Computed values

We ran transition-state theory on rev-vdW-DF2//r2SCAN+rVV10 (no better than guessing on published processes) on the initial uptake of tetrakis(dimethylamido)hafnium with no inhibitor on Ru(0001) with 1 ML H in fcc hollow sites versus amorphous HfO₂ with 6.7 OH per nm² (precursor partial pressure 10 Pa) (remark: this method missed its lab check on sticking probabilities; first steps on ideal surfaces, not a film's selectivity; one patch of a glass that a learned potential made; the limits are for a further step that takes 1 s or no time; this approach missed its lab check on selectivity; uptake on H-covered Ru is rough) and found that its lower limit of log10 of the uptake rate on H-covered Ru over that on HfO2 (150 °C) is -8.5, its lower limit of log10 of the uptake rate on H-covered Ru over that on HfO2 (250 °C) is -8.3, its lower limit of log10 of the uptake rate on H-covered Ru over that on HfO2 (350 °C) is -7.9, its upper limit of log10 of the uptake rate on H-covered Ru over that on HfO2 (150 °C) is -2.9, its upper limit of log10 of the uptake rate on H-covered Ru over that on HfO2 (250 °C) is -3.6 and its upper limit of log10 of the uptake rate on H-covered Ru over that on HfO2 (350 °C) is -3.8.